DFT results

At the one-shot HSE06 on r2SCAN+rVV10 orbitals and geometries level, an m-Hf0.5Zr0.5O2 (001) slab in vacuum (P21/c, 6 cation layers) (Hf and Zr in alternate planes, 2×1 cell, bare, doped with 1 N for O and 1 F for O per 53 Å² cell, dopants in the second cation layer at the face with the lower vacuum level before doping) (remark: not checked against measurements; the k-mesh can miss a band edge) shows an IP (face with the higher vacuum level prior to doping) of 8.62 eV, an IP (face with the lower vacuum level prior to doping) of 7.75 eV, a χ at the face whose vacuum level was higher before doping of 3.66 eV, an electron affinity at the face with the lower vacuum level before doping of 2.79 eV and a calculated E_gap (counting any surface states) of 4.96 eV.